Computed values

crystal  symmetry  theory  m*$_e$ (∥ layers) [m0]  DOS effective mass m$_d$* of the conduction band [m0]  conduction-band effective DOS at 300 K [cm^-3]  gap to the next-higher conduction band [eV]  effective hole mass [m0]  hole eff. mass (in-plane) [m0]  experimental value
HgTe  Pnma  r²SCAN+rVV10  0.12  0.33  4.7e+18  0.16  0.19  0.13  HgTe (zinc blende, F-43m): hole mass 0.42 m_e (single value)